MgNi7 intermetallic (space group Fm-3m)
functional: r2SCAN
B0: 181 GPa

Ta3Fe8Pt intermetallic (space group R3m)
functional: r2SCAN
volume scaling exponent of the magnetic moment: 1.24
bulk modulus of elasticity: 199 GPa

chalcopyrite SnBeAs2
functional: r2SCAN
mh* (ab plane): 0.30 m_e
hole effective mass along the c axis: 0.36 m_e

strontium ruthenium osmium phosphide SrRuOsP2 (space group I-4m2)
functional: r2SCAN
Sr 4d partial density of states at the Fermi level per eV per Sr atom: 0.14
Ru 4d partial density of states at the Fermi level per eV per Ru atom: 0.46
Os 5d partial density of states at the Fermi level per eV per Os atom: 0.42
P 3p partial density of states at the Fermi level per eV per P atom: 0.20

AuSbS (space group P213)
functional: r2SCAN
imaginary dielectric function ε2 (interband only) at 3 eV: 11
imaginary dielectric function ε2 (interband only) at 5 eV: 7.0

ScPSe3S (space group P-1)
functional: r2SCAN+rVV10
average Bader volume of Sc: 11.1 Å^3
average Bader volume of P: 13.1 Å^3
average Bader volume of Se: 30.6 Å^3
average Bader volume of S: 30.3 Å^3

SeBrCl3 (space group Cc)
functional: r2SCAN+rVV10
electron effective mass at 17° from the a axis: 0.57 m_e
electron effective mass along [010]: 2.3 m_e
electron mass 17° off the ab-plane normal: 2.7 m_e

Pd2PtAu2 (space group C2/m)
functional: r2SCAN
mean atomic volume: 16.2 Å^3/atom

Sc2C (space group Pnnm)
functional: r2SCAN
formation enthalpy: -0.49 eV/atom

InPO4 (space group C2221)
functional: r2SCAN
shortest P–O distance: 1.54 angstrom
shortest In–O distance: 2.07 angstrom

V4SiSe8 (space group F-43m)
functional: r2SCAN
K/G: 1.45
longitudinal sound velocity: 4.52 km s⁻¹
transverse speed of sound: 2.71 km s⁻¹
Debye sound velocity vD: 3.00 km s⁻¹
Debye temp.: 325 K
minimum lattice thermal conductivity: 0.73 W/m-K

calcium copper oxide CaCuO2 (space group Cmcm)
functional: r2SCAN
C11: 136 GPa
C12: 53.5 GPa
C13: 25.5 GPa
C22: 302 GPa
C23: 138 GPa
C33: 302 GPa

Ta2Ni3Ge (space group P63/mmc)
functional: r2SCAN
N(EF) with SOC: 0.54 per eV per atom

Y2PtAu (space group Amm2)
functional: r2SCAN
C44: 22.3 GPa
C55: 40.2 GPa
C66: 45.2 GPa

NbO2Cl (space group Pnma)
functional: r2SCAN+rVV10
effective electron mass in the c direction: 0.43 m_e
electron effective mass along [010]: 1.1 m_e
electron effective mass along a: 18 m_e

MgRhPt2 (space group P4/mmm)
functional: r2SCAN
shortest Mg–Rh distance: 2.75 angstrom
first-neighbor distance r(Pt–Pt): 2.75 angstrom